1. ordered PbTe0.75Se0.25 in Pm-3m, No. 221: DFT-LDA (remark: doubtful: it includes the strain energy of another functional's geometry) energy of mixing from PbSe and PbTe in the Fm-3m structure 24.42 meV/atom